Formula  Space group  Case  Functional  Remark  Result
bixbyite diindium trioxide  -  Mg<sub>In</sub>-Si<sub>In</sub> associate, charge +1, spin 1/2, on the In site with 6 O at a mean 2.18 Å and the In site with 6 O at a mean 2.19 Å, about C1 symmetry, nucleus: Mg with 5 O at 2.06 to 2.15 Å, part of the defect, 2.13 Å from the atom with the most spin  HSE  a lower, rearranged state exists  ²⁵Mg quadrupolar coupling constant C<sub>Q</sub> 8.00 MHz; nuclear quadrupole coupling asymmetry η 0.59; site spin magnetisation (Voronoi-cell integration) -0.004 electrons; integrated s spin density inside the atomic PAW sphere -0.001 electrons; l = 1 component of the spin population in the atom's PAW sphere -0.001 electrons
monoclinic (P21/c) ZrO2 with Sc on 12.5% of the cation sites and compensating vacancies on 3.12% of the O sites  -  clamped to the polar phase's (001) plane at 0% biaxial strain, in its own lowest orientation, one quasi-random Zr28Sc4O62 cell  r²SCAN+rVV10  -  average Bader charge per Sc atom 2.11 e; average Bader charge per Zr atom 2.67 e; average Bader charge per O atom -1.34 e
amorphous InGaZnO<sub>4</sub> bearing 6.9 OH groups per square nanometer  -  surface Ga atom (bonded to 3 O, and to N of the adsorbate; 1.5 Å below the adsorbate-free surface's top heavy atom) beside the adsorbed product of the step O-SnMe(NMe2)2* + H2O → O-SnMe(NMe2)(OH)* + HNMe2 (earlier: SnMe(NMe2)3 binds at O-H and loses NMe2 as HNMe2), 0.86 nm⁻² coverage  r²SCAN+rVV10  one small patch, and a learned potential made the glass; the surface is metastable, as it has a lower form; the product may have lower forms  distance from Ga to its nearest bonded O neighbour 1.82 Å; longest Ga–O bond length 1.90 Å; d(Ga–N_ads) 2.00 Å
a-Ga-Zn-O (cation ratio Ga:Zn = 1:2)  -  O atom (neighbours Ga at 1.91 Å (which has 4 O), Ga at 1.94 Å (5 O), Ga at 2.02 Å (4 O), Zn at 2.35 Å (4 O)), quenched sample #7, defects: none, rearranged to lower energy, broadening: 1 eV, energy calibration: measured ZnO peak  r²SCAN with half a core hole  such values missed their lab check; a learned potential made the glass  O K-edge absorption threshold (taken at a cross-section of 0.25 Mb) 532.80 eV; O K-edge absorption centroid position in the 528–548 eV window 538.98 eV; O K-edge XAS peak position (1st of 3 peaks) 535.2 eV; O K-edge absorption peak energy (2nd of 3 peaks) 537.7 eV; O K-edge XAS peak energy E<sub>peak</sub> (3rd of 3) 547.3 eV
clean 2×1-reconstructed Si(001) surface  -  band of the antisymmetric Si-Cl stretch of Cl bonded to Si (one mode per cell) at the reacting site after the step SiCl2(g) → SiCl2* (at neighbouring atoms of two dimers in one row (bare Ge and bare Ge)), lateral cell size 2.4 nm²  GGA-PBEsol  the product may have lower forms  harmonic normal-mode frequency 539 1/cm
aqueous cleavage of the Si-O bond of Si(OSiH<sub>3</sub>)<sub>2</sub>(OH)-OH (a cluster model of SiO<sub>2</sub>) by OH⁻  -  explicit solvation by 3 further H2O, 1 mol dm⁻³ etchant, by an associative mechanism  ωB97M-V/C-PCM//B3LYP-D4  this method missed its lab check; the change with temperature is unreliable  log10 k (Eyring, per bond, k in s⁻¹, 80 °C, 1 M etchant) 4.8
monoclinic zirconium(IV) oxide  P2<sub>1</sub>/c  C<sub>O</sub>-Nb<sub>Zr</sub> associate, charge +3, on the O site with 3 Zr at 2.05 to 2.16 Å, atom: C with 2 O at 1.49 to 1.50 Å, 1 Nb at 2.03 Å and 2 Zr at 2.41 to 2.81 Å, part of the defect  r²SCAN ΔSCF  such values missed their lab check; less sure, as charge may have moved towards the hole  C 1s XPS chemical shift vs. interstitial C (q = +4) -5.83 eV; final-state component of the C 1s CLS (vs. C_i with q = +4) -0.99 eV
Ru at the coincidence interface of Cu(111) with O-terminated α-Al2O3(0001)  -  one solute atom per 0.72 nm², matched at 13:4 surface cells, rotated by 13.9°, Al2O3 strained by -4.2% and -4.2%  RPBE  the same calculation in r2SCAN missed its lab check; an idealized interface, with no sites tried inside the Al2O3; the host has moments that may be an artifact; may depend strongly on the coverage; the conductor would break within itself first; the fracture surfaces are metastable; the bare oxygen-rich face may have a lower form  solute-induced change in the work of separation per solute atom in the Rice-Wang model, solute on the Cu side after fracture (negative = embrittling) 0.93 eV
molybdenum monoboride  I4<sub>1</sub>/amd  -  PBEsol + Boltzmann transport  the same calculation in r2SCAN missed its lab check  phonon-limited electrical resistivity along a at 673 K 31.8 μΩ cm; phonon-limited electrical resistivity along c at 673 K 42.8 μΩ cm; ρ<sub>ph</sub>,avg at 673 K (average over directions) 34.8 μΩ cm
CdTe  F-43m  Na on Cd's site at the Cd core of the 30° Shockley partial, Burgers vector 1/6⟨112⟩, line along ⟨110⟩, glide plane (111), core structure: glide set, unreconstructed, one defect per 18.5 Å of line  HSE06 on r²SCAN geometries  the same calculation in r2SCAN missed its lab check in Si; includes the potential of a charged line, which depends on the cell  segregation energy to the dislocation with E<sub>F</sub> at VBM + 0.38 eV, sign chosen so that positive means attraction 0.65 eV; segregation energy to the dislocation with E<sub>F</sub> at VBM + 1.46 eV, sign chosen so that positive means attraction 0.65 eV
OH on As's site in free-standing monolayer arsenene (buckled honeycomb)  -  -  HSE  -  equilibrium charge state at midgap 0.00 e; largest stable q (signed) 0.00 e; lowest stable charge state -1 e
wurtzite-phase AlN(0001) layer between two platinum (111) contacts held at the same potential  -  8 cation planes thick, fcc Pt strained to fit the film, abrupt single-domain model, with 2/3 N added for each outermost cation at its top interface, polarized toward the top interface  RPBE on r²SCAN+rVV10 geometries  not checked against measurements; an electrode reconstructed  out-of-plane electric field in the film (negative when opposite to the polarization) -1.2 MV/cm
amorphous phase of In-Ga-Zn-O with 3:2:1 cation stoichiometry  -  O atom (neighbours Ga at 1.82 Å (which has 4 O), Zn at 2.05 Å (4 O), Zn at 2.12 Å (5 O), In at 2.18 Å (5 O); 2.57 Å from the defect) at an O vacancy (charge 0; the missing O was bonded to 2 In and 1 Ga; nearest metals In at 1.7 Å, In at 1.8 Å, Ga at 2.4 Å, In at 3.0 Å and Ga at 3.4 Å), spectral broadening 1 eV, measured ZnO peak used as the energy calibration standard  r²SCAN with a full core hole  such values missed their lab check; a learned potential made the glass  O K-edge absorption threshold (taken at a cross-section of 0.25 Mb) 532.10 eV; O K-edge absorption centroid position in the 528–548 eV window 538.58 eV; energy of the sole O K-edge XANES peak 536.3 eV
(2×1)-reconstructed bare diamond(100) surface with unbuckled dimers  -  Hf atom (in C8H23HfN4; bonded to 4 N, and to C of the surface) of reacted Hf(NMe2)4 (split into C8H23HfN4 (on C) and H (on C)), 0.99 nm⁻² coverage  PBEsol ΔSCF on r²SCAN+rVV10 geometries  its lab check passed, but had no case like this; its calibration, in a metal, may not carry over; other products may be lower; less sure for a transition metal in a compound  Hf 4f7/2 core-level binding energy (CLBE, from the surface's pre-adsorption vacuum level, aligned to one measured peak) 20.36 eV
hexagonal La2O3  P-3m1  Si on La's site next to Y on La's site, charge +1, C1 but nearly Cs symmetry, local vibrational mode: the 3rd highest of 4, mainly a stretch of O-Si  RPBE at r²SCAN's lattice  its lab check passed, but had no case like this  mode frequency (harmonic) 783 1/cm
B2H6 adsorbed on θ-TaN(0001), with a full layer of NH in the places of the next N  -  coverage 1.12 per nm², intact  r²SCAN+rVV10  an idealized termination  adsorption-induced deformation energy of the surface 0.03 eV; adsorbate contribution to the deformation energy 0.00 eV; ΔE<sub>int</sub> of the deformed adsorbate and slab -0.34 eV; change in nonlocal dispersion energy on adsorption -0.21 eV
HfO<sub>2</sub>(-111) (monoclinic, fluorinated surface, 18.3 F/nm²)  -  reaction Hf(acac)4* → Hf vacancy + Hf(acac)4(g) at a top Hf atom (originally bonded to 6 F; already out on the surface, 6.3 Å from its lattice site), for a reconstructed variant of the surface, lateral cell area 1.31 nm²  r²SCAN+rVV10  not checked against measurements; a state may be metastable; crowded by its periodic images; the surface has many rebuilt forms, and lower ones may exist; the surface is metastable, as it has a lower form  desorption energy (E<sub>des</sub>) of the etch product 3.75 eV
hydroxylated m-HfO<sub>2</sub>(-111) with 2.3 terminal and 2.3 bridging OH groups per nm²  -  band of the Ti-O stretch of O bonded to Hf and Ti (mixed with the bend of OH bonded to two Hf; one mode per cell) at the reacting site after the step O-H* + TiCl4 → O-TiCl3* + HCl, lateral cell size 1.3 nm²  r²SCAN+rVV10  the product may have lower forms  mean bond distance of the stretching bonds 1.731 Å; bond-parallel Cartesian force constant k<sub>∥</sub> between the two bonded atoms 25.6 eV/Å²; contribution of the assigned motion to the band 60 %
perovskite SrHfO3 with 1 Zn for Hf and 2 La for Sr in 8 formula units  -  lowest arrangement found, stress-free, space group P1, pseudocubic axes a ≤ b ≤ c  PBEsol on r²SCAN+rVV10 geometries  not checked against measurements  ⟨Z*<sub>aa</sub>⟩ of Sr 2.54 e; mean Born charge of strontium in the b direction 2.53 e; average c-axis Born charge of strontium 2.60 e; ⟨Z*<sub>aa</sub>⟩ of La 3.85 e; mean Born charge of lanthanum in the b direction 4.35 e; average c-axis Born charge of lanthanum 4.00 e
ordered In<sub>0.5</sub>Al<sub>0.5</sub>P  P-4m2  Ti<sub>i</sub> defect  r²SCAN with HSE06 band edges  a lower state may be missing; less sure for a partly filled d or f shell; a charge may not be stable  ε(2+/+) − E<sub>v</sub> 0.86 eV; E<sub>c</sub> − ε(2+/+) 1.41 eV; ε(+/0) − E<sub>v</sub> 2.15 eV; E<sub>c</sub> − ε(+/0) 0.11 eV; ε(0/-) − E<sub>v</sub> 2.18 eV; E<sub>c</sub> − ε(0/-) 0.09 eV
alpha-quartz silicon(IV) oxide  -  Ge<sub>Si</sub>-Li<sub>i</sub> associate, defect charge 0, electron spin 1/2, point symmetry ~C1  HSE  this charge is never the stable one  total germanium spin population 0.47 electrons; total lithium spin population 0.00 electrons; total oxygen spin population 0.52 electrons; total silicon spin population 0.01 electrons
gas-phase ion-pair formation e⁻ + Zr(iPr)Cl3 → Zr(iPr)Cl2⁺ + Cl⁻ + e⁻  -  -  CCSD(T)//ωB97X-D3(BJ)  not checked against measurements  0 K thermochemical limit for the reaction 8.14 eV
GeSe<sub>2</sub> (amorphous)  -  one CH4 molecule, guest in the most stable position of one cell, its centre 1.9 Å from the nearest atom of the empty glass, nearest guest–host pair H–Se at 2.99 Å  r²SCAN+rVV10  not checked against measurements; a learned potential made the glass; counted from a lower form of the glass  solution energy E<sub>sol</sub> (gas-phase reference, negative = bound) -0.24 eV; ZPE correction to E<sub>sol</sub> 0.04 eV
a-In-Ga-O (cation ratio In:Ga = 1:2)  -  In atom (bonded to 5 O; 3.33 Å from the defect) at an O vacancy (charge +2; the missing O was bonded to 3 Ga; nearest metals Ga at 1.9 Å, Ga at 2.1 Å, Ga at 2.4 Å, Ga at 3.1 Å and In at 3.3 Å)  r²SCAN  not checked against measurements; a learned potential made the glass; without the cell's charged background, about 0.2 eV higher per unit of positive charge; with the core hole its sign may differ  initial-state In 1s binding energy relative to the average for indium in the defect-free film 0.29 eV; In 1s BE shift (initial state only, same atom, defective minus pristine) 0.20 eV